First-principles data

N-doped Pca2₁ ZrO₂ with N substituting on 3.12% of the anion sublattice and compensating O vacancies on 1.56% of O sites, (001) film at 0% biaxial strain, Zr32O61N2 cell, lowest unconstrained path found for polarization reversal in 32 formula units; HSE06 on r²SCAN+rVV10 geometries (remark: not checked against measurements; its saddle is one of uniform reversal); polarisation switching barrier 33.9 meV per formula unit